DFT results

Compound & Theory & Remark & Bond dissociation energy at 0 K [eV] \\
\hline
gas-phase dissociation SiH2(NEt2) → SiH(NEt2) + H & r²SCAN-D4//ωB97X-D3(BJ) & not checked against measurements & 2.35 \\